First-principles data

[DFT-PBEsol] Ni3AgIn2Bi [Cm, #8]: volume = 17.4 Å³/atom